Computed values

With G0W0@ωB97X-D3(BJ)//ωB97X-D3(BJ), we obtain for gaseous BMe(NEt2) (name: (diethylamido)(methyl)boron) (remark: not checked against measurements) a binding energy of occupied level 13, counted from the highest, with levels of like energy grouped of 19.8 eV, a binding energy of occupied level 14, counted from the highest, with levels of like energy grouped of 21.0 eV, a binding energy of occupied level 15, counted from the highest, with levels of like energy grouped of 22.3 eV, a binding energy of occupied level 16, counted from the highest, with levels of like energy grouped of 23.4 eV, a binding energy of occupied level 17, counted from the highest, with levels of like energy grouped of 24.6 eV and a binding energy of occupied level 18, counted from the highest, with levels of like energy grouped of 28.1 eV.

With G0W0@ωB97X-D3(BJ)//ωB97X-D3(BJ), we obtain for gaseous IrH2Cl2 (name: dichlorodihydridoiridium) (remark: not checked against measurements) a binding energy of occupied level 13, counted from the highest, with levels of like energy grouped of 14.3 eV, a binding energy of occupied level 14, counted from the highest, with levels of like energy grouped of 14.9 eV, a binding energy of occupied level 15, counted from the highest, with levels of like energy grouped of 14.9 eV, a binding energy of occupied level 16, counted from the highest, with levels of like energy grouped of 24.7 eV and a binding energy of occupied level 17, counted from the highest, with levels of like energy grouped of 25.2 eV.

Calculations on gaseous AlCl(OEt) (name: chloro(ethoxo)aluminium) with G0W0@ωB97X-D3(BJ)//ωB97X-D3(BJ) (remark: not checked against measurements) yield a binding energy of occupied level 13, counted from the highest, with levels of like energy grouped of 30.7 eV.

With G0W0@ωB97X-D3(BJ)//ωB97X-D3(BJ), we obtain for gaseous Rh(EtCp)(cod) (name: (1,5-cyclooctadiene)(ethylcyclopentadienyl)rhodium) (remark: not checked against measurements) a binding energy of occupied level 13, counted from the highest, with levels of like energy grouped of 13.6 eV, a binding energy of occupied level 14, counted from the highest, with levels of like energy grouped of 13.8 eV, a binding energy of occupied level 15, counted from the highest, with levels of like energy grouped of 14.1 eV, a binding energy of occupied level 16, counted from the highest, with levels of like energy grouped of 14.4 eV, a binding energy of occupied level 17, counted from the highest, with levels of like energy grouped of 14.9 eV and a binding energy of occupied level 18, counted from the highest, with levels of like energy grouped of 15.3 eV.

With G0W0@ωB97X-D3(BJ)//ωB97X-D3(BJ), we obtain for gaseous SnCl2(OtBu) (name: (tert-butoxo)dichlorotin) (remark: not checked against measurements) a binding energy of occupied level 13, counted from the highest, with levels of like energy grouped of 13.4 eV, a binding energy of occupied level 14, counted from the highest, with levels of like energy grouped of 13.5 eV, a binding energy of occupied level 15, counted from the highest, with levels of like energy grouped of 13.6 eV, a binding energy of occupied level 16, counted from the highest, with levels of like energy grouped of 14.4 eV, a binding energy of occupied level 17, counted from the highest, with levels of like energy grouped of 15.4 eV and a binding energy of occupied level 18, counted from the highest, with levels of like energy grouped of 15.8 eV.

Calculations on gaseous PH(tBu) (name: (tert-butyl)hydridophosphorus) with G0W0@ωB97X-D3(BJ)//ωB97X-D3(BJ) (remark: not checked against measurements) yield a binding energy of occupied level 13, counted from the highest, with levels of like energy grouped of 22.5 eV and a binding energy of occupied level 14, counted from the highest, with levels of like energy grouped of 25.7 eV.

Calculations on gaseous InH(OtBu) (name: (tert-butoxo)hydridoindium) with G0W0@ωB97X-D3(BJ)//ωB97X-D3(BJ) (remark: not checked against measurements) yield a binding energy of occupied level 13, counted from the highest, with levels of like energy grouped of 18.0 eV, a binding energy of occupied level 14, counted from the highest, with levels of like energy grouped of 22.3 eV, a binding energy of occupied level 15, counted from the highest, with levels of like energy grouped of 23.9 eV, a binding energy of occupied level 16, counted from the highest, with levels of like energy grouped of 24.5 eV, a binding energy of occupied level 17, counted from the highest, with levels of like energy grouped of 24.9 eV and a binding energy of occupied level 18, counted from the highest, with levels of like energy grouped of 29.5 eV.

Calculations on gaseous Y(NH2)(OiPr)2 (name: amidodiisopropoxoyttrium) with G0W0@ωB97X-D3(BJ)//ωB97X-D3(BJ) (remark: not checked against measurements) yield a binding energy of occupied level 13, counted from the highest, with levels of like energy grouped of 18.9 eV, a binding energy of occupied level 14, counted from the highest, with levels of like energy grouped of 22.3 eV, a binding energy of occupied level 15, counted from the highest, with levels of like energy grouped of 23.9 eV, a binding energy of occupied level 16, counted from the highest, with levels of like energy grouped of 24.7 eV, a binding energy of occupied level 17, counted from the highest, with levels of like energy grouped of 28.9 eV and a binding energy of occupied level 18, counted from the highest, with levels of like energy grouped of 31.9 eV.

Calculations on gaseous YCl3(OMe2) (name: trichloro(dimethyl ether)yttrium) with G0W0@ωB97X-D3(BJ)//ωB97X-D3(BJ) (remark: not checked against measurements) yield a binding energy of occupied level 13, counted from the highest, with levels of like energy grouped of 23.7 eV, a binding energy of occupied level 14, counted from the highest, with levels of like energy grouped of 25.3 eV, a binding energy of occupied level 15, counted from the highest, with levels of like energy grouped of 32.9 eV, a binding energy of occupied level 16, counted from the highest, with levels of like energy grouped of 33.1 eV and a binding energy of occupied level 17, counted from the highest, with levels of like energy grouped of 34.6 eV.

Calculations on gaseous Se(iPr)2 (name: diisopropylselenium) with G0W0@ωB97X-D3(BJ)//ωB97X-D3(BJ) yield a binding energy of occupied level 13, counted from the highest, with levels of like energy grouped of 19.4 eV.

With G0W0@ωB97X-D3(BJ)//ωB97X-D3(BJ), we obtain for gaseous SiI(NMe2)2 (name: bis(dimethylamido)iodosilicon) (remark: not checked against measurements) a binding energy of occupied level 13, counted from the highest, with levels of like energy grouped of 14.2 eV, a binding energy of occupied level 14, counted from the highest, with levels of like energy grouped of 15.2 eV, a binding energy of occupied level 15, counted from the highest, with levels of like energy grouped of 15.5 eV, a binding energy of occupied level 16, counted from the highest, with levels of like energy grouped of 15.8 eV, a binding energy of occupied level 17, counted from the highest, with levels of like energy grouped of 16.3 eV and a binding energy of occupied level 18, counted from the highest, with levels of like energy grouped of 17.3 eV.

Calculations on gaseous MoH2Cl2 (name: dichlorodihydridomolybdenum) with G0W0@ωB97X-D3(BJ)//ωB97X-D3(BJ) (remark: not checked against measurements) yield a binding energy of occupied level 13, counted from the highest, with levels of like energy grouped of 13.7 eV, a binding energy of occupied level 14, counted from the highest, with levels of like energy grouped of 14.0 eV and a binding energy of occupied level 15, counted from the highest, with levels of like energy grouped of 25.0 eV.